DFT results

Within LAK on r2SCAN geometries, an In atom (bonded to 5 O at 2.06 to 2.30 Å) in low-density a-InGaZnO$_4$ (ρ = 4.75 g/cm³) (melt-quench model no. 6, without defects) (remark: such values missed their lab check, which had only other elements; a learned potential made the glass) is found to have a ¹¹⁵In NQCC (C_Q) of -148 MHz.